Compound & System & Functional & Remark & log₁₀(r(Mo(110))/r(hydroxylated Si$_{3}$N$_{4}$)), T = 400 °C & log₁₀(r(Mo(110))/r(hydroxylated Si$_{3}$N$_{4}$)), T = 550 °C \\
\hline
bare Mo(110) vs. β-Si$_{3}$N$_{4}$(0001) (6.0 nm⁻² OH, 6.0 nm⁻² NH) & initial uptake of MoCl5 after the inhibitor aniline (100 Pa; a full layer wherever it stays), precursor pressure of 10 Pa & transition-state theory on rev-vdW-DF2//r²SCAN+rVV10 (no better than guessing on published processes) & this method missed its lab check on sticking probabilities; first steps on ideal surfaces, not a film's selectivity; the slab has a lower form; this approach missed its lab check on selectivity; uptake on hydroxylated Si3N4 may be too high & 2.7 & 2.1 \\